Crystal; Case; Functional; Remark; q_Bader of the reacting O atom at the transition state [e]; q_Bader of the reacting H atom at the transition state [e]; q_Bader of the reacting Hf atom at the transition state [e]; q_Bader of the reacting Cl atom at the transition state [e]
amorphous SiO2 surface with an OH density of 4.1 nm⁻²; "reaction O-H* + HfCl4 → O-HfCl3* + HCl at a full inhibitor layer of CF3COOH (bound by CF3COOH + OH* → C2O2F3* + H2O; 3.4 per nm²), less one molecule per cell,, 1.45 nm² cell"; r2SCAN+rVV10; "one patch of a glass that a learned potential made; the slab has a lower form"; -1.51; 0.47; 2.54; -0.48